First-principles data

- B1 BiY (1 1 1), terminated by half a plane of Bi over Y: r2SCAN+rVV10 work function 4.87 eV
- BaZnGeSe4 (space group Ama2), (010) surface, ending in Se over GeSe2 (out of ZnGeSe2), Zn (out of ZnGeSe2), Se and 2 Ba, from the bulk band edges: HSE06 electron affinity 5.44 eV
- BiSb3Te6 (space group R-3m, no. 166), antimony on the bismuth site (Sb_Bi), in the growth that favours it most: r2SCAN+rVV10 with HSE06 band edges formation energy with Fermi level in mid gap -0.06 eV
- AlInN2 (0 1 0) (space group Pna21, no. 33), terminated by N over InAl, from the bulk band edges: HSE06 electron affinity 3.60 eV